C at the (11-21)[1-100] symmetric tilt grain boundary in hcp Ru, interstitial, 4.77 solute atoms per nm²; r²SCAN; shortest C-Ru distance: 1.95 Å; Bader charge of the C solute: -0.85 e; expansion normal to the boundary, relative to the clean one: 0.29 Å